Task: estimate the DFT-HSE06 result for a Hg substitutional in diamond-cubic Ge (at the measured lattice, charge -1, spin 1/2, about Cs symmetry, nucleus: Ge with 3 Ge at 2.42 to 2.43 Å and 1 Hg at 2.50 Å, 4.13 Å from the atom with the most spin) (remark: probably depends on the cell's size; sensitive to the k-mesh; rough, as it's sensitive to the k-mesh; the isotropic part lacks core polarization).
Answer: isotropic ⁷³Ge hyperfine constant 5.36 MHz and uniaxial part (A∥ − A_iso)/2 of the Ge-73 hyperfine tensor -0.29 MHz